{"compound": "B82-AlZr2", "space_group": "No. 194", "system": "neutral aluminum-on-zirconium antisite (AlZr) (14-fold site), 36-atom cell, Zr-rich", "method": "PET-OMat-S (machine-learned potential)", "formation enthalpy [eV]": 0.72}
{"compound": "TaTi3Si2Ge2", "space_group": "Pmmm", "system": "neutral Ta vacancy, 32-atom cell, from the pure elements", "method": "r2SCAN", "remark": "doubtful: it includes the strain energy of another functional's geometry", "formation enthalpy [eV]": 1.21}
{"compound": "hexagonal ILiO3", "space_group": "No. 173", "system": "neutral fluorine interstitial (F_{i}), 30-atom cell, from the pure elements", "method": "MS2", "remark": "doubtful: it includes the strain energy of another functional's geometry", "formation enthalpy [eV]": 0.22}
{"compound": "cubic NbO", "space_group": "No. 221", "system": "neutral oxygen monovacancy (VO), 24-atom cell, Nb-rich", "method": "MACE-MPA-0 (machine-learned potential)", "formation enthalpy [eV]": 1.69}